First-principles data

SiC (F-43m), B on C's site at the Si core of the Lomer edge dislocation, Burgers vector 1/2⟨110⟩, line along ⟨110⟩, glide plane (001), core structure: 5/7 ring, one defect per 12.3 Å of line; DFT (r2SCAN) (remark: this method missed its lab check in Si; the crystal between the cell's cores is strongly sheared); defect–dislocation binding energy for q = -1, positive for attraction 1.63 eV; defect–dislocation binding energy for q = +1, positive for attraction 2.06 eV; defect–dislocation binding energy for q = 0, positive for attraction 1.95 eV